Computed values

As5P3 [P1]
functional: r²SCAN+D3(BJ)
mean distance from As to its 3 nearest neighbours: 2.398 Å

Te6As7P [Pm, no. 6]
functional: rev-vdW-DF2
mean distance from As to its 3 nearest neighbours: 2.744 Å
mean distance from P to its 3 nearest neighbours: 2.538 Å

ordered Rb0.5Na0.5PbSb0.5As0.5 [Cm, no. 8]
functional: PBEsol
mean distance from As to its 3 nearest neighbours: 2.834 Å
mean distance from Sb to its 3 nearest neighbours: 2.984 Å